{"compound": "V2Mn3CoGa2", "space_group": "R3m", "method": "DFT (r2SCAN)", "V 3d PDOS at EF (states/eV/V atom)": 0.58, "Mn 3d PDOS at EF (states/eV/Mn atom)": 0.36, "Co 3d PDOS at EF (states/eV/Co atom)": 0.53, "Ga 4s PDOS at EF (states/eV/Ga atom)": 0.029, "Ga 4p PDOS at EF (states/eV/Ga atom)": 0.25}
{"compound": "YFe5Ga7", "space_group": "Imm2", "method": "DFT (r2SCAN)", "Y 4d PDOS at EF (states/eV/Y atom)": 0.47, "Fe 3d PDOS at EF (states/eV/Fe atom)": 0.68, "Ga 4s PDOS at EF (states/eV/Ga atom)": 0.031, "Ga 4p PDOS at EF (states/eV/Ga atom)": 0.16}
{"compound": "Sr2Au3Sn6", "space_group": "P-62m", "method": "DFT (r2SCAN)", "Sr 4d PDOS at EF (states/eV/Sr atom)": 0.31, "Au 5d PDOS at EF (states/eV/Au atom)": 0.093, "Sn 5s PDOS at EF (states/eV/Sn atom)": 0.095, "Sn 5p PDOS at EF (states/eV/Sn atom)": 0.34}
{"compound": "La2Al3Ge4", "space_group": "Cmce", "method": "DFT (r2SCAN)", "La 5d PDOS at EF (states/eV/La atom)": 0.46, "La 4f PDOS at EF (states/eV/La atom)": 0.10, "Al 3p PDOS at EF (states/eV/Al atom)": 0.13, "Ge 4s PDOS at EF (states/eV/Ge atom)": 0.037, "Ge 4p PDOS at EF (states/eV/Ge atom)": 0.16}
{"compound": "NiInTiS3", "space_group": "P21/m", "method": "DFT (r2SCAN)", "Ni 3d PDOS at EF (states/eV/Ni atom)": 1.19, "In 5s PDOS at EF (states/eV/In atom)": 0.17, "In 5p PDOS at EF (states/eV/In atom)": 0.044, "Ti 3d PDOS at EF (states/eV/Ti atom)": 0.42, "S 3p PDOS at EF (states/eV/S atom)": 0.28}
{"compound": "Sr2MnCu3As4", "space_group": "P-4m2", "method": "DFT (r2SCAN)", "Sr 4d PDOS at EF (states/eV/Sr atom)": 0.070, "Mn 3d PDOS at EF (states/eV/Mn atom)": 0.050, "Cu 3d PDOS at EF (states/eV/Cu atom)": 0.084, "As 4s PDOS at EF (states/eV/As atom)": 0.022, "As 4p PDOS at EF (states/eV/As atom)": 0.20}
{"compound": "La2Zn4GaGe3", "space_group": "P-4m2", "method": "DFT (r2SCAN)", "Ge 4p PDOS at EF (states/eV/Ge atom)": 0.11}
{"compound": "LaRhPdSnSb", "space_group": "P4/nmm", "method": "DFT (r2SCAN)", "Sb 5s PDOS at EF (states/eV/Sb atom)": 0.024, "Sb 5p PDOS at EF (states/eV/Sb atom)": 0.35}